compound  symmetry  theory  remark  SiO2–GeO2 mixing energy (Fd-3m endmembers as reference) [meV per atom]
tetragonal Si3GeO8  P-4m2, tetragonal  rigid-ion Morse (force field)  doubtful: the cell and its end members may not have kept one structure  8.045
SiGe3O8  P-4m2  revPBE+D3(BJ)  doubtful: it includes the strain energy of another functional's geometry  7.013